Calculated properties

Al₄CoPt₅ (P4/mmm)
functional: DFT-LDA
net spin moment: 0.18 μB per atom

Co₂RuMgC (P4/mmm), (001) biaxial strain, ε = +3%
functional: DFT (PBEsol)
net spin moment: 0.39 μB per atom

Y3Cr5O12 (Ia-3d)
functional: HSE06 hybrid DFT
net spin moment: 0.75 μB per atom

PdPt2Ni4 (C2/m)
functional: DFT-LDA
net spin moment: 0.49 μB per atom

Hf2ZrVN4 (Pmmm)
functional: DFT (PBEsol)
net spin moment: 0.14 μB per atom

Ni₄RhFe (Amm2), (001) biaxial strain, ε = -1%
functional: BEEF-vdW
net spin moment: 1.04 μB per atom

Pt₆CrV (P4/mmm)
functional: DFT-LDA
net spin moment: 0.48 μB per atom

Ti2Cu3 (P4/nmm), +3.6% biaxial strain in the (001) plane, other dimensions held
functional: r2SCAN+D3(BJ)
net spin moment: 0.07 μB per atom

Ni₂UP₂ (I4/mmm), +2.25% uniaxial strain parallel to [110]
functional: r2SCAN meta-GGA
net spin moment: 0.49 μB per atom

SnCoAu₂ (Fm3̄m)
functional: DFT (PBEsol)
remark: not the ground state; doubtful
net spin moment: 0.36 μB per atom

InGd₂O₂ (I4/mmm)
functional: HSE06 hybrid DFT
net spin moment: 2.91 μB per atom

tetracobalt nitride (Co₄N) (Pm3̄m), P = 8 GPa
functional: DFT (PBEsol)
net spin moment: 1.21 μB per atom

Co₂Np (Fd3̄m)
functional: r2SCAN meta-GGA
remark: doubtful
net spin moment: 0.66 μB per atom

Hf4Mn (Ibam)
functional: DFT (PBEsol)
net spin moment: 0.12 μB per atom

AlPtCoRu (F4̄3m)
functional: HSE06 hybrid DFT
net spin moment: 0.73 μB per atom

Co₈Fe (I4/mmm), under uniaxial strain of +2% in the [100] direction, other dimensions fixed
functional: DFT (PBEsol)
net spin moment: 1.73 μB per atom